DFT results

Formula	Symmetry	Case	Functional	Result
NiSeS	P2₁3, no. 198	(001)-oriented surface, 8.5 Å film	DFT (PBEsol)	workfunction 4.83 eV
TaIr₅	Cmmm, no. 65	-	BLYP	D(E) averaged from about 0.2 eV below to about 0.2 eV above EF 0.605 states/eV per atom